Calculated properties

- molybdenum sulfide selenide (space group P-3m1, no. 164), at 600 K: r2SCAN+rVV10 phonon frequency below which 50% of the heat is carried for a grain size of 100 nm 95 cm⁻¹, phonon frequency below which 90% of the heat is carried for a grain size of 100 nm 154 cm⁻¹